Y2InSe (R-3m, rhombohedral); r²SCAN+rVV10; n(Se 4p) per atom summed over filled states 4.6; Se 4p-band center vs. EF (occupied states) -4.87 eV
α-Mg4B2S6O25; r²SCAN shifted to the HSE06 gap; refractive index extrapolated to infinite wavelength 1.58; ε_inf 2.50; real part of the complex refractive index at 589 nm 1.59; long-wavelength birefringence 0.017; birefringence Δn at 589 nm 0.017; constringence 92
TiP4O12 (C2/c); r2SCAN; rate of change of the band gap with pressure 51.1 meV/GPa; calculated slope of Eg versus the natural logarithm of volume -1.34 eV; calculated direct-gap volume deformation potential aV -1.50 eV; bulk modulus under hydrostatic loading 26.3 GPa
TiFePt2 (I4/mmm); r2SCAN; ΔEf -0.78 eV atom⁻¹